* WI4Br2 in C2/m: HSE06+D3 net spin moment 0.00 μ_B/atom
* BeCN₂ in Pc: r²SCAN net spin moment 0.00 μ_B/atom
* Al₂Pb₂Ba₂O₇ in P3̄m1: HSE06 net spin moment 0.00 μ_B/atom
* IrY₂Li₃I₄ in R3̄m: r2SCAN+rVV10 net spin moment 0.00 μ_B/atom
* I₂O₅ in C2: r²SCAN net spin moment 0.00 μ_B/atom
* HfAl₂MgN₄ in R3m: r²SCAN net spin moment 0.00 μ_B/atom
* NaMgP in P4/nmm: r2SCAN+rVV10 net spin moment 0.00 μ_B/atom
* ordered GaGe₀.₅Si₁.₅P in R3m: r²SCAN net spin moment 0.00 μ_B/atom
* Nb3Ge2 in P4/mbm: r²SCAN net spin moment 0.00 μ_B/atom
* CuY₂ in Pnma: r²SCAN net spin moment 0.00 μ_B/atom
* TlPt₂ in P6/mmm: PBEsol net spin moment 0.00 μ_B/atom
* NiScNdAs₂ in P6₃mc: r²SCAN (remark: 4f moments left out) net spin moment 0.00 μ_B/atom
* GaYI in R3̄m: r2SCAN+rVV10 net spin moment 0.00 μ_B/atom
* CoVP in Pnma: PBEsol net spin moment 0.00 μ_B/atom
* Tl₄OHCl₃ in R3: vdW-DF-cx net spin moment 0.00 μ_B/atom
* ordered TlBr₀.₅Cl₀.₅ in Fm3̄m: r2SCAN+rVV10 net spin moment 0.00 μ_B/atom